amorphous gallium-zinc oxide (1:5 Ga:Zn), Zn atom (bonded to 4 O; 3.11 Å from the defect) at an O vacancy (charge +2; the missing O was bonded to 5 Zn; nearest metals Zn at 2.3 Å, Zn at 2.3 Å, Zn at 2.4 Å, Zn at 2.6 Å and Zn at 2.7 Å)
functional: r²SCAN
remark: such values missed their lab check; a learned potential made the glass; includes a lasting rearrangement of the glass
⁶⁷Zn quadrupolar coupling constant C_Q: 13.0 MHz
η_Q: 0.64

amorphous gallium-zinc oxide (1:1 Ga:Zn), Zn atom (bonded to 4 O; 3.03 Å from the defect) at interstitial H (charge -1; as a hydroxyl; nearest metals Zn at 2.4 Å, Zn at 2.5 Å, Ga at 2.6 Å, Ga at 2.8 Å and Zn at 3.0 Å)
functional: LAK on r²SCAN geometries
remark: such values missed their lab check; a learned potential made the glass; metals trap two of the electrons; includes a lasting rearrangement of the glass
⁶⁷Zn quadrupolar coupling constant C_Q: 28.1 MHz

amorphous indium-zinc oxide (1:2 In:Zn), Zn atom (bonded to 4 O; 3.44 Å from the defect) at interstitial H (charge -1; as a hydroxyl; nearest metals In at 2.4 Å, Zn at 2.5 Å, Zn at 2.5 Å, In at 2.6 Å and Zn at 3.4 Å)
functional: LAK on r²SCAN geometries
remark: such values missed their lab check; a learned potential made the glass; it may ionize in a larger cell; metals trap two of the electrons, and in HSE06 such forms are almost never as stable as charge +1
⁶⁷Zn quadrupolar coupling constant C_Q: 14.3 MHz